Calculated properties

DFT (LDA) gives tetragonal barium iron niobium oxide Ba2FeNbO6 [P4/mmm] (remark: doubtful: it includes the strain energy of another functional's geometry) an E_form of -2.9 eV per atom.

MACE-MPA-0 (machine-learned potential) gives tetragonal ordered Ga0.25Al0.75S [I-42m] (at 2.5 GPa) a mean atomic volume of 20 Å3/atom.

hybrid DFT (HSE06) gives rhombohedral strontium zinc tin oxide SrZnSn2O6 [R3] (on the lattice of ZnCdSn2O6) a calculated band-gap energy of 3.6 eV.

DFT (r2SCAN) gives GaAlS3 [Cc] (-0.75% biaxial strain in the (001) plane) a d_max from Al to its first coordination shell of 2.301 angstrom and a strain along the (001) plane normal of 0.268 %.

DFT-PBE gives BaLi2SnSe4 [P-42c] a crystal density of 4.225 g/cm^3, a ⟨dNN⟩ of 2.643 angstrom, a unit cell dimension a of 6.982 angstrom and a unit cell dimension c of 9.446 angstrom.

DFT (r2SCAN) predicts that Cu3Au-type Ag3Au has a lowest q = 0 optical phonon frequency ν_opt (minus sign if imaginary) of 96.32 cm⁻¹.

WC predicts that spinel Ga2CuO4 has a net magnetization of 0.1 Bohr magnetons per atom.

TPSS predicts that PbSc2ZrO6 [R32] has a mean atomic volume of 13 Å3/atom.

DFT-PBEsol gives orthorhombic tantalum titanium silicide TaTi3Si8 [Pmm2] an E_form of -0.6 eV per atom.

mBJ predicts that monoclinic lithium copper oxide LiCu7O4 [C2/m] has an electron effective mass of 1.43 m_0.

DFT-PBEsol gives CuSbS2 [Amm2] a unit cell dimension a of 3.502 angstrom, a unit-cell parameter b of 3.542 angstrom, a unit cell dimension c of 11.91 angstrom, a crystal density of 5.608 g/cm^3 and a ⟨dNN⟩ of 2.457 angstrom. As measured, CuSbS2 (orthorhombic, Pnma) has a density of 4.98 g/cm³.

DFT-PBEsol gives alpha-Ga2O3 [R-3c] (+2% biaxial strain in the (0001) plane, other dimensions held) a strain energy of 12.34 meV atom⁻¹ and an average of the two in-plane principal stresses (tension taken as positive) of 10.18 GPa.

DFT (LDA) gives ScIn3Al2N6 [P3m1] (remark: doubtful: it includes the strain energy of another functional's geometry) an E_form of -0.9 eV per atom.

DFT-PBE gives CsCl-type KI a unit cell dimension a of 4.327 angstrom, a crystal density of 3.402 g/cm^3 and a ⟨dNN⟩ of 3.748 angstrom. Experimentally, KI (Fm-3m) has a density of 3.13 g/cm³ (theoretical density).

DFT-PBE gives monoclinic titanium vanadium niobium oxide TiV2NbO8 [C2/m] (-0.5% biaxial strain in the (010) plane) an electronic density of states near the Fermi level (within about 0.4 eV) of 0.486 states/eV per atom, an electron spin polarization in an energy window around EF of 92.51 %, a largest local spin magnetic moment μ_spin of 1.087 μ_B, a strain energy of 0.648 meV atom⁻¹ and an average of the two in-plane principal stresses (tension taken as positive) of -1.802 GPa.

PBE+U gives hexagonal Pb6EuF12Br2 [P-6] a mean atomic volume of 18 Å3/atom.

MACE-MPA-0 (machine-learned potential) gives orthorhombic PtNiAl2 intermetallic [Pmn21] (+1.5% biaxial strain in the (100) plane, other dimensions held) a strain energy of 5.160 meV atom⁻¹ and an average of the two in-plane principal stresses (tension taken as positive) of 3.722 GPa.

DFT-PBEsol predicts that Ga7AlP6Sb2 [Pm] has a mean atomic volume of 22 Å3/atom.

DFT-PBE predicts that berlinite AlPO4 [P3221] (+2.25% shear strain between [0001] and [11-20]) has a ⟨dNN⟩ of 1.573 angstrom, a d_min(P–first shell) of 1.536 angstrom and a d_max from P to its first coordination shell of 1.542 angstrom.

DFT (r2SCAN) predicts that RbTe2O6 [Fd-3m] has an E_form of -1.3 eV per atom.

r2SCAN+rVV10 gives rhombohedral NiPSe3 [R3] (-0.75% biaxial strain in the (0001) plane) a unit cell dimension a of 6.094 angstrom, a unit cell dimension c of 19.76 angstrom, a crystal density of 5.121 g/cm^3, a ⟨dNN⟩ of 2.265 angstrom, a d_min(Ni–first shell) of 2.543 angstrom and a d_max from Ni to its first coordination shell of 2.544 angstrom.

DFT (LDA) predicts that LiAuF6 [R-3] (+0.8% biaxial strain in the (0001) plane) has a strain energy of 0.288 meV atom⁻¹ and an average of the two in-plane principal stresses (tension taken as positive) of 0.523 GPa.

DFT-PBE gives Co3NiSi8 [C2/m] a unit cell dimension a of 12.61 angstrom, a unit-cell parameter b of 3.795 angstrom, a unit cell dimension c of 6.569 angstrom, a crystal density of 4.939 g/cm^3, a ⟨dNN⟩ of 2.313 angstrom and an angle β between the conventional lattice vectors a and c of 100.1 °.

DFT-PBE predicts that trigonal ordered K0.5Na0.5Cl [P-3m1] (+1.5% biaxial strain in the (0001) plane) has an electron effective mass of 0.43 m_0.